First-principles data

Within DFT-HSE06, a two-dimensional structure of PbNb2S6 (remark: doubtful: this k-mesh is coarse for a metal) is found to have a work function of 6.1 eV.
A two-dimensional structure of WTe2 was studied in DFT-PBE, where its work function equals 4.3 eV.
A two-dimensional structure of WS2 was studied in DFT-r2SCAN, where its work function equals 5.0 eV.
A two-dimensional structure of MoTe2 (in-plane strain: -0.8%, biaxial) was studied in DFT-PBEsol, where its work function equals 4.5 eV.